First-principles data

ScTiCu4In2 [P4/mmm], neutral In vacancy (site 1 of 2), 32-atom cell
functional: DFT-r2SCAN
mean outward relaxation of the nearest neighbours around the defect: -0.297 Å
largest host-atom relaxation distance: 0.298 Å